Simulation summary

formula, space group, theory, remark, formation energy [eV per atom]
Zr2HfGa5, I4mm, optB88-vdW, doubtful: it includes the strain energy of another functional's geometry, -0.43
Cs2PbBrI3, Immm, SevenNet-l3i5+D3(BJ) (machine-learned potential), -, -1.47
TaRuAl, Cmcm, vdW-DF2, doubtful: it includes the strain energy of another functional's geometry, -0.36
CaAu5, P6/mmm, PBEsol+SOC, -, -0.41
Pd3Ni3Ge2Si, P-62m, DFT (LDA), doubtful: it includes the strain energy of another functional's geometry, -0.56
MoGeSi, Cmmm, MS0, -, -0.24
AuAgSn, Imm2, DFT-r2SCAN, -, -0.04
MoPdNi2Ge2, P4mm, TPSS, doubtful: it includes the strain energy of another functional's geometry, -0.28
GaTaO4, C2/m, r2SCAN+D3(BJ), doubtful: it includes the strain energy of another functional's geometry, -2.69
TaNb2Rh3, P4/mmm, vdW-DF-cx, doubtful: it includes the strain energy of another functional's geometry, -0.45
AuCNS, Pnnm, PET-OMAD-S+D3(BJ) (machine-learned potential), -, 0.45
SrYAl4, F-43m, SevenNet-l3i5 (machine-learned potential), -, -0.38
Sc6SbAs2Se3, C2/m, PET-OMat-S (machine-learned potential), -, -1.43
LiSr2AsO, P4/mmm, DFT-HSE06, -, -1.75
Ba2PtCu, R3m, DFT-HSE06, doubtful: it includes the strain energy of another functional's geometry, -0.51
ZrSn2, Fddd, MACE-MPA-0 (machine-learned potential), -, -0.43
Zn2BiS, R-3m, AM05, -, -0.12
ordered In0.25Ga0.75Sb0.5As0.5, P3m1, DFT (LDA), doubtful: it includes the strain energy of another functional's geometry, -0.16
CuNi4Al5, P4/mmm, OFR2, -, -0.58
ordered K0.5Rb0.5NaS, P4mm, WC, -, -1.22
La2Ag2SiAl, P3m1, r2SCAN+SOC, doubtful: it includes the strain energy of another functional's geometry, -0.48
ordered Ga1.5Al1.5NSb2, P3m1, DFT-PBEsol, -, 0.15
WMo2S5Te, Cm, DFT-r2SCAN, doubtful: it includes the strain energy of another functional's geometry, -0.83
GeSc2S4, R3m, optB88-vdW, -, -1.65